Simulation summary

Crystal & Space group & Case & Method & Remark & Result \\
\hline
Ru(0001) (clean) & - & band of the symmetric Ru-C stretch of CH3 bonded to three Ru (one mode per cell) at the reacting site before the step Me* → CH2* + H* (earlier: Me is adsorbed alone), cell covering 1.0 square nanometres & rev-vdW-DF2 & - & average bond length for the stretching mode 2.289 Å \\
monoclinic hafnia & - & Ba-Ba pair (Ba_Hf–Ba_Hf), charge -1, spin 1/2, about C1 symmetry, nucleus: O with 1 O at 2.01 Å, 2 Hf at 2.01 to 2.32 Å and 2 Ba at 2.45 to 2.57 Å, part of the defect and with the most spin & DFT-HSE06 & this charge is never the stable one & ¹⁷O principal hyperfine coupling constant (smallest in magnitude) 17.4 MHz; intermediate-magnitude principal value of the ¹⁷O hyperfine tensor 19.4 MHz; largest-magnitude principal value of the ¹⁷O hyperfine tensor -245 MHz; core-polarization contribution to the ¹⁷O isotropic hyperfine coupling constant 75.6 MHz \\
unmodified molybdenum (110) & - & ordered monolayer of the alcohol C10H5F17O (R-OH → RO* + ½ H2, R = 1H,1H,2H,2H-perfluorodecyl), Γ = 2.86 molecules nm⁻², 1/cell & rev-vdW-DF2 & this kind of calculation missed its lab check; such changes were mostly too negative & Φ_coated − Φ_uncoated -0.68 eV \\
low-cristobalite SiO2(101) (NH2 coverage: 4.9 nm⁻²) & - & band of the Si-N stretch of NH2 bonded to Hf and Si (one mode per cell) at the reacting site after the step N-H* + Hf(NEtMe)4 → N-Hf(NEtMe)3* + HNEtMe, cell covering 1.6 square nanometres & DFT-PBEsol & not checked against measurements; one of several forms of this termination; the product may have lower forms; less sure, as it couples to atoms that were held; rough, from few k-points & in-plane IR intensity per cell (x + y) 180 km/mol \\
HfZrO4 & Pc & Al on Hf's site next to Ta on Hf's site, polar orthorhombic phase, Hf and Zr in alternate (001) planes, charge -1, spin 1/2, about C1 symmetry, nucleus: Zr with 7 O at 2.02 to 2.31 Å, 3.43 Å from the atom with the most spin & DFT-HSE06 & hardly checked against measurements for such a metal; the isotropic part is numerically unsure by about 3 MHz; the isotropic part lacks core polarization & a_iso(⁹¹Zr) -7.03 MHz \\
gas-phase dissociative ionization e⁻ + BH(tBu)2 → BH(tBu) + tBu⁺ + 2 e⁻ & - & - & PBE0-D3(BJ)//ωB97X-D3(BJ) & not checked against measurements & E_th (thermochemical, 0 K) 10.50 eV \\
zinc-blende GeSi & - & Pb atom occupying a Ge lattice site (Pb_Ge), ordered model, charge q = 0 & r2SCAN + T-matrix & not checked against measurements; the real, disordered material conducts heat much less well & lowest resonance frequency of phonon scattering from scattering phase shifts, sharp and broad resonances alike 1.9 THz \\
a-InZnO (In:Zn = 2:1) & - & O atom (neighbours Zn at 1.95 Å (which has 4 O), Zn at 2.02 Å (5 O), In at 2.18 Å (5 O), In at 2.44 Å (6 O)), defect-free, melt-quenched sample 8, broadened by 1 eV, energy scale aligned to the experimental peak of ZnO & LAK with a full core hole on r2SCAN geometries & not checked against measurements; a learned potential made the glass & X-ray absorption cross-section σ at O K-edge peak 1 of 3 1.04 Mb; O K-edge absorption cross section at the 2nd of 3 peaks 0.82 Mb; maximum cross-section of the 3rd of 3 peaks in the O K-edge absorption spectrum 0.62 Mb \\
C & Fd-3m & Mg on C's site next to interstitial H, charge -1, Cs symmetry, atom: the defect's H, with 1 C and 1 Mg as neighbours & DFT-r2SCAN & may depend on the cell's size and k-points & highest single-atom vibrational wavenumber with all other atoms frozen 3799 cm-1; Einstein wavenumber along the intermediate principal axis (all other atoms fixed) 948 cm-1; lowest principal Einstein frequency of the atom with the rest of the lattice held fixed 904 cm-1 \\
free-standing ZrO2 slab (parent phase: polar orthorhombic Pca21, orientation: (001), cation layers: 6) & - & polar axis c, with 1 × (O²⁻ added on the positive face and O²⁻ taken off on the negative face) per 27 Å² cell, faces named by its polarization as cut & LDA on r2SCAN+rVV10 geometries & not checked against measurements; the film left that phase as it relaxed, and what it became depends on the search & vacuum level (VL) offset of the +P face with respect to the −P face 0.00 eV \\
amorphous In-Ga oxide (In:Ga = 1:2) & - & O atom (bonded to 3 In and 1 Ga; 2.27 Å from the defect) at an O vacancy holding one H (charge -1; as H on metal; the missing O was bonded to 3 In and 1 Ga; nearest metals Ga at 1.8 Å, In at 2.2 Å, In at 2.4 Å, In at 2.7 Å and Ga at 2.8 Å) & DFT-r2SCAN & such values missed their lab check; a learned potential made the glass; metals trap two of the electrons, and in HSE06 such forms are almost never as stable as charge +1; includes a lasting rearrangement of the glass & ¹⁷O C_Q 2.69 MHz; η_Q 0.38 \\
reaction [AsO2(C2H3O2)(OH)]⁻(aq) ⇌ [AsO3(C2H3O2)]²⁻(aq) + H⁺(aq) & - & ligand, in any protonation state: acetate & PBE0-D3(BJ)/SMD//B3LYP-D4 with 12 explicit outer waters & the same calculation in ωB97M-V/SMD missed its lab check; the method's mean absolute error on like measurements is 2.2 log units; a species may have a lower form & ionisation constant pKa at 25 °C 7.6 \\
amorphous indium gallium zinc oxide with an atomic ratio of In:Ga:Zn = 2:3:1 & - & O atom (bonded to 2 In and 1 Ga; 2.94 Å from the defect) at interstitial H (charge -1; as a hydroxyl; nearest metals Ga at 2.3 Å, Ga at 2.4 Å, In at 2.7 Å, In at 2.8 Å and In at 3.0 Å) & DFT-r2SCAN & such values missed their lab check; a learned potential made the glass; metals trap two of the electrons, and in HSE06 such forms are almost never as stable as charge +1; includes a lasting rearrangement of the glass & ¹⁷O C_Q -3.23 MHz; η_Q 0.56 \\
4H-silicon carbide & - & C-Ga pair (C_Si–Ga_Si), 4H polytype, charge 0, Cs symmetry, local vibrational mode: the 2nd highest of 3, in a phonon gap & HSE06 at r2SCAN's lattice & its lab check passed, but had no case like this & harmonic vibrational wavenumber 715 cm-1 \\
the reaction HCOOH* → HCOO* + H* on Ir(211) precovered with 1.6 hfac per nm² & - & 1.82 nm² cell, hfac: hexafluoroacetylacetonate & r2SCAN+rVV10//rev-vdW-DF2 & the same calculation in rev-vdW-DF2 missed its lab check on clean surfaces' barriers; any barrier to entering the layer is left out & transition-state energy relative to the gas-phase reactant -1.28 eV \\
Al3Ir & P6_3/mmc, #194 & cleavage along the (11-20) plane, structure type Na3As, layer spacing d = 2.13 Å at the cleavage plane, two Ir–Al-terminated surfaces & DFT-r2SCAN & - & broken-bond density 42.0 per nm²; longitudinal modulus along the plane normal 272 GPa \\